DFT results

## hexagonal BeY3CrS7 [No. 173]
rVV10 results
remark: not the ground state
highest spin moment of any atom: 2.811 Bohr magnetons

## SrPdAl3, (100) film, about 13 Å thick
r²SCAN results
remark: doubtful
density of states within about 0.2 eV of the Fermi energy: 0.457 states/eV per atom

## Fe5Co3B4 [Cm], neutral B vacancy (next to 2 B, 1 Co and 7 Fe), 36-atom cell
HSE results
density of states within about 0.4 eV of the Fermi energy: 0.286 states/eV per atom
spin polarisation near the Fermi level: -29.67 %
total magnetic moment per cell: 54.58 Bohr magnetons
highest spin moment of any atom: 3.096 Bohr magnetons

## Hf2PtSe4Te2, Bi substituting for Te (next to 2 Hf and 1 Pt) in a sheet, 1 in 10
HSE results
remark: doubtful: the run may have ended in a false, metastable or unconverged electronic or spin state
theoretical widest band gap in the vicinity of the Fermi level: 0.848 eV

## Hf2Zr3N4 [P-3m1]
GGA-PBEsol results
density of states within about 0.2 eV of the Fermi energy: 0.543 states/eV per atom

## HgPb2Br4 [C2/m], (001) surface, 21.7 Å film
LDA results
theoretical band gap: 1.82 eV

## hexagonal HfNiAl(10-10) surface [No. 189], thickness t = 17.7 Å
GGA-PBEsol results
density of states within about 0.2 eV of the Fermi energy: 0.534 states/eV per atom

## cubic Ba2PoMnO6(110) surface [No. 225], thickness t = 11.6 Å
HSE12 results
remark: not the ground state
E_vac − E_CBM: 3.70 eV

## monoclinic RbAgHgTe2(100) surface [No. 12], thickness t = 13.7 Å
HSE results
theoretical band gap: 1.07 eV

## tetragonal Co2NiAl(100) surface [No. 119], thickness t = 7.3 Å
HSE results
remark: doubtful
electron work function: 4.33 eV

## tetragonal La2AgAl7 [No. 115]
HSE results
density of states within about 0.4 eV of the Fermi energy: 0.279 states/eV per atom

## monoclinic NiB [No. 15], neutral hydrogen in an interstitial position, 32-atom host supercell
MS-PBEl results
density of states within about 0.4 eV of the Fermi energy: 0.434 states/eV per atom